Q: What does r2SCAN meta-GGA give for a missing O atom neighboring N at the O position (VO–NO) in ZrSiO4 (space group I4_1/amd, tetragonal) (in the q = +3 charge state) (remark: such values missed their lab check, which had only other elements)?
A: The initial-state chemical shift of the zirconium 3d binding energy for one atom 2.0 Å from the centre of the defect, referenced to the perfect lattice is 0.75 eV and the initial-state chemical shift of the zirconium 3d binding energy for one atom 2.1 Å from the centre of the defect, referenced to the perfect lattice is 0.97 eV.

Q: What does r2SCAN meta-GGA give for Y at the Zr position neighboring Hf at the Zr position (YZr–HfZr) in monoclinic ZrO2 (in the q = -1 charge state) (remark: such values missed their lab check, which had only other elements)?
A: The initial-state chemical shift of the zirconium 3d binding energy for one atom 3.1 Å from the centre of the defect, referenced to the perfect lattice is -0.28 eV and the initial-state chemical shift of the zirconium 3d binding energy for one atom 4.3 Å from the centre of the defect, referenced to the perfect lattice is -0.25 eV.

Q: What does r2SCAN meta-GGA give for interstitial H neighboring Y at the Hf position (H_i–Y_Hf) in HfZrO4 (hafnium zirconium oxide) (space group Pc, monoclinic) (polar orthorhombic phase, alternating Hf/Zr (001) layers, charge state 0) (remark: such values missed their lab check, which had only other elements)?
A: The initial-state chemical shift of the zirconium 3d binding energy for one atom 2.7 Å from the centre of the defect, referenced to the perfect lattice is 0.01 eV, the initial-state chemical shift of the hafnium 4f binding energy for one atom 3.0 Å from the centre of the defect, referenced to the perfect lattice is 0.11 eV and the initial-state chemical shift of the hafnium 4f binding energy for one atom 4.1 Å from the centre of the defect, referenced to the perfect lattice is -0.01 eV.